{"formula": "VW2TaS8", "sg": "P3m1", "case": "neutral S vacancy (site 2 of 8), 36-atom cell", "xc": "rVV10", "average nearest-neighbor outward relaxation at the defect site [Å]": 0.306, "maximum host-atom displacement Δr_max [Å]": 1.112}
{"formula": "Al1 Cs1 F4 H4 O2", "sg": "C2/c", "case": "neutral H monovacancy (VH) (site 2 of 2), supercell of 24 atoms", "xc": "HSE06", "average nearest-neighbor outward relaxation at the defect site [Å]": 0.151, "maximum host-atom displacement Δr_max [Å]": 0.223}
{"formula": "Sc2CoNiGa10", "sg": "P4/mmm", "case": "neutral Sc-on-Ga antisite (next to 2 Co, 7 Ga and 2 Sc), 28-atom cell", "xc": "r2SCAN", "average nearest-neighbor outward relaxation at the defect site [Å]": 0.036, "maximum host-atom displacement Δr_max [Å]": 0.150}
{"formula": "Fe6 Ga6 Hf1", "sg": "Immm", "case": "neutral Ga monovacancy (VGa) (site 2 of 3), supercell of 26 atoms", "xc": "r2SCAN", "average nearest-neighbor outward relaxation at the defect site [Å]": -0.028, "maximum host-atom displacement Δr_max [Å]": 0.084}
{"formula": "Y2Ir4GeSi3", "sg": "P-4m2", "case": "neutral Ge-on-Ir antisite (site 2 of 3), 30-atom cell", "xc": "r2SCAN", "average nearest-neighbor outward relaxation at the defect site [Å]": 0.077, "maximum host-atom displacement Δr_max [Å]": 0.078}
{"formula": "DyCo2Si2", "sg": "I4/mmm", "case": "neutral Si-on-Co antisite, 25-atom cell", "xc": "PBEsol", "average nearest-neighbor outward relaxation at the defect site [Å]": 0.121, "maximum host-atom displacement Δr_max [Å]": 0.123}
{"formula": "Mg5 O8 Zn3", "sg": "F222", "case": "neutral O monovacancy (VO) (site 1 of 3), supercell of 32 atoms", "xc": "r2SCAN", "average nearest-neighbor outward relaxation at the defect site [Å]": -0.035, "maximum host-atom displacement Δr_max [Å]": 0.300}
{"formula": "SrMgZnGe2", "sg": "I-4m2", "case": "neutral Ge-on-Zn antisite, 25-atom cell", "xc": "r2SCAN", "average nearest-neighbor outward relaxation at the defect site [Å]": 0.070, "maximum host-atom displacement Δr_max [Å]": 0.070}
{"formula": "Al1 F7 Mg1 Na2", "sg": "Imma", "case": "neutral Na monovacancy (VNa) (4-fold site), supercell of 44 atoms", "xc": "r2SCAN", "average nearest-neighbor outward relaxation at the defect site [Å]": 0.190, "maximum host-atom displacement Δr_max [Å]": 0.204}
{"formula": "Au1 Ga4 La2 Pd3", "sg": "P-4m2", "case": "neutral Au-on-La antisite (AuLa), supercell of 30 atoms", "xc": "r2SCAN", "average nearest-neighbor outward relaxation at the defect site [Å]": -0.004, "maximum host-atom displacement Δr_max [Å]": 0.237}
{"formula": "As3 K2 Mo3", "sg": "P-6m2", "case": "neutral As-on-Mo antisite (AsMo) (site 1 of 2), supercell of 32 atoms", "xc": "r2SCAN", "average nearest-neighbor outward relaxation at the defect site [Å]": 0.102, "maximum host-atom displacement Δr_max [Å]": 0.276}
{"formula": "K2LiAlH6", "sg": "Fm-3m", "case": "neutral K vacancy, 40-atom cell", "xc": "r2SCAN", "average nearest-neighbor outward relaxation at the defect site [Å]": 0.036, "maximum host-atom displacement Δr_max [Å]": 0.173}
{"formula": "Hg2NiTeO6", "sg": "R-3", "case": "neutral Hg vacancy, 40-atom cell", "xc": "r2SCAN", "remark": "not the ground state", "average nearest-neighbor outward relaxation at the defect site [Å]": 0.032, "maximum host-atom displacement Δr_max [Å]": 0.089}
{"formula": "Ag1 Pt9 Ta2", "sg": "P4/mmm", "case": "neutral Ta monovacancy (VTa), supercell of 24 atoms", "xc": "r2SCAN", "average nearest-neighbor outward relaxation at the defect site [Å]": -0.012, "maximum host-atom displacement Δr_max [Å]": 0.126}
{"formula": "YCu3Al2", "sg": "P6/mmm", "case": "neutral Cu-on-Al antisite, 36-atom cell", "xc": "r2SCAN", "average nearest-neighbor outward relaxation at the defect site [Å]": -0.006, "maximum host-atom displacement Δr_max [Å]": 0.141}
{"formula": "C2 Si1 Ta2 V1", "sg": "I4mm", "case": "neutral Ta monovacancy (v_Ta) (5-fold site), supercell of 30 atoms", "xc": "r2SCAN", "average nearest-neighbor outward relaxation at the defect site [Å]": -0.015, "maximum host-atom displacement Δr_max [Å]": 0.071}
{"formula": "Ni2 Pd1 Si2", "sg": "P4/mbm", "case": "neutral Ni monovacancy (VNi), supercell of 30 atoms", "xc": "r2SCAN", "average nearest-neighbor outward relaxation at the defect site [Å]": -0.028, "maximum host-atom displacement Δr_max [Å]": 0.062}
{"formula": "Pd1 Sn2 Zr6", "sg": "P31m", "case": "neutral Sn monovacancy (VSn), supercell of 27 atoms", "xc": "r2SCAN", "average nearest-neighbor outward relaxation at the defect site [Å]": -0.056, "maximum host-atom displacement Δr_max [Å]": 0.119}
{"formula": "Ga1 In5 P1 Sb5", "sg": "Cm", "case": "neutral In monovacancy (VIn) (site 5 of 5), supercell of 36 atoms", "xc": "r2SCAN", "average nearest-neighbor outward relaxation at the defect site [Å]": -0.421, "maximum host-atom displacement Δr_max [Å]": 0.493}
{"formula": "Sr2TeBr2", "sg": "R-3m", "case": "neutral Te-on-Br antisite, 35-atom cell", "xc": "r2SCAN+D3(BJ)", "average nearest-neighbor outward relaxation at the defect site [Å]": 0.116, "maximum host-atom displacement Δr_max [Å]": 0.130}
{"formula": "SrCa2LaRu", "sg": "P4/mmm", "case": "neutral La vacancy, 30-atom cell", "xc": "r2SCAN", "average nearest-neighbor outward relaxation at the defect site [Å]": 0.121, "maximum host-atom displacement Δr_max [Å]": 0.220}
{"formula": "Ag3 In1 Zn3", "sg": "P6₃/m", "case": "neutral Zn-on-Ag antisite (ZnAg), supercell of 28 atoms", "xc": "r2SCAN", "average nearest-neighbor outward relaxation at the defect site [Å]": -0.020, "maximum host-atom displacement Δr_max [Å]": 0.058}
{"formula": "Ni5AuSn2", "sg": "Ama2", "case": "neutral Sn-on-Au antisite, 48-atom cell", "xc": "r2SCAN", "average nearest-neighbor outward relaxation at the defect site [Å]": 0.010, "maximum host-atom displacement Δr_max [Å]": 0.162}
{"formula": "N2 Ti4 Zn1", "sg": "Cmcm", "case": "neutral N monovacancy (VN), supercell of 42 atoms", "xc": "r2SCAN", "average nearest-neighbor outward relaxation at the defect site [Å]": 0.062, "maximum host-atom displacement Δr_max [Å]": 0.114}